First-principles data

HSE06 predicts that InMg2AsTe2 (Cmc21) has a theoretical band gap Eg of 2.32 eV.